When the reaction O-SiH2(NEt2)* + NH2 → O-SiH2(NEtCHMe)* + NH3 (hydrogen abstraction by a radical; following O-H* + SiH2(NEt2)2 → O-SiH2(NEt2)* + HNEt2; the grafted Si is bonded to one O of the surface) on α-cristobalite SiO2(101) with 4.9 single silanols per nm² (1.63 nm² cell) is calculated with HSE06-D3(BJ)//r²SCAN+rVV10 with a CCSD(T) cluster correction (remark: not checked against measurements; depends by tenths of an eV on whether the radical is hydrogen-bonded; depends on whether the radical takes a hydrogen bond), the activation energy from the adsorbed state is 0.35 eV, the energy of the transition state with respect to the infinitely separated reactants is 0.29 eV, the backward activation energy from the adsorbed product complex is 1.00 eV and the overall ΔE‡ including the desorption step (greatest rise from any state to any that follows it) is 0.35 eV. We ran HSE06-D3(BJ)//r²SCAN+rVV10 with a CCSD(T) cluster correction on the reaction B2H6(g) → BH3* + BH3(g) (dissociative adsorption) at the two atoms of one dimer (bare Si and bare Si) on 2×1-reconstructed Si(001), otherwise Cl-terminated (2.36 nm² cell) (remark: r2SCAN+rVV10 missed its lab check on barriers; the saddle covers only part of the step) and found that its activation energy from the adsorbed state is 0.39 eV, its TS energy vs. separated reactants is -0.01 eV and its Ea,overall incl. desorption (largest energy increase from any state to a later one) is 0.39 eV.